DFT results

## Cs2AgAl3F12 in R-3m
r²SCAN results
minimum aluminum–fluorine bond distance d_min: 1.76 Å
minimum silver–fluorine bond distance d_min: 2.46 Å
minimum cesium–fluorine bond distance d_min: 2.99 Å